compound, symmetry, measured, functional, result
orthorhombic BaPdGe₂, Cmcm, -, r²SCAN+rVV10, volumetric mass density 6.96 g/cm³; E_hull (compound itself excluded from the hull) 30 meV per atom; cohesion energy 4.36 eV atom⁻¹; electronic DOS g(E_F) 0.57 per eV per atom
tetragonal Sr₃Ge₂O₇, I4/mmm, -, DFT-r2SCAN, volumetric mass density 5.93 g/cm³; E_hull (compound itself excluded from the hull) 76 meV per atom; cohesion energy 5.33 eV atom⁻¹
trigonal BaNi₂F₆, P3̄1m, -, DFT-r2SCAN, volumetric mass density 4.50 g/cm³; E_hull (compound itself excluded from the hull) 32 meV per atom; cohesion energy 4.74 eV atom⁻¹
2H-SiC, P63mc, "density = 3.2 g/cm³ (2H wurtzite, single crystal, X-ray density, X-ray diffraction); SiC (phase not stated): cohesive energy = 1227.7 kJ/mol", r²SCAN+rVV10, volumetric mass density 3.23 g/cm³; E_hull (compound itself excluded from the hull) -319 meV per atom; cohesion energy 6.58 eV atom⁻¹
tetragonal Zr₃GeO₈, I4̄2m, -, DFT-r2SCAN, volumetric mass density 5.97 g/cm³; E_hull (compound itself excluded from the hull) 2 meV per atom; cohesion energy 6.91 eV atom⁻¹
cubic Ca₃Co₄Si₄, I4̄3m, -, DFT-r2SCAN, volumetric mass density 4.37 g/cm³; E_hull (compound itself excluded from the hull) 8 meV per atom; cohesion energy 4.49 eV atom⁻¹; electronic DOS g(E_F) 0.64 per eV per atom
tetragonal TiOF, P4/mmm, "TiOF (rutile, P42/mnm): density = 4.22 g/cm³ (X-ray density, X-ray cell)", rev-vdW-DF2, volumetric mass density 4.27 g/cm³; E_hull (compound itself excluded from the hull) -13 meV per atom; electronic DOS g(E_F) 0.43 per eV per atom
1T-HfTe₂, -, -, rev-vdW-DF2, volumetric mass density 8.03 g/cm³; E_hull (compound itself excluded from the hull) -92 meV per atom; electronic DOS g(E_F) 0.29 per eV per atom
orthorhombic CoAl₆, Cmcm, -, r²SCAN+rVV10, volumetric mass density 3.59 g/cm³; E_hull (compound itself excluded from the hull) 57 meV per atom; cohesion energy 4.08 eV atom⁻¹; electronic DOS g(E_F) 0.42 per eV per atom
cubic DyZr₃Ir₂, Fd3̄m, -, DFT-r2SCAN, volumetric mass density 10.62 g/cm³; E_hull (compound itself excluded from the hull) 165 meV per atom; electronic DOS g(E_F) 0.97 per eV per atom
tetragonal AgCd₂AlTe₄, I4̄2m, -, DFT-r2SCAN, volumetric mass density 5.48 g/cm³; E_hull (compound itself excluded from the hull) 1 meV per atom; cohesion energy 2.71 eV atom⁻¹
monoclinic NbB₃, C2/c, -, DFT-r2SCAN, volumetric mass density 6.01 g/cm³; E_hull (compound itself excluded from the hull) 95 meV per atom; cohesion energy 6.74 eV atom⁻¹; electronic DOS g(E_F) 0.22 per eV per atom